Simulation summary

Q: What does HSE06 on r2SCAN geometries give for a Zn atom (bonded to 4 O; 2.71 Å from the defect) at interstitial H (charge -1; as a hydroxyl; nearest metals In at 2.6 Å, Zn at 2.7 Å, In at 2.7 Å, Ga at 3.0 Å and Ga at 3.1 Å) in amorphous InGaZnO4 of low density (4.75 g/cm³) (remark: such values missed their lab check; a learned potential made the glass; metals trap two of the electrons, and in HSE06 such forms are almost never as stable as charge +1)?
A: The ⁶⁷Zn NQCC (C_Q) is 44.1 MHz.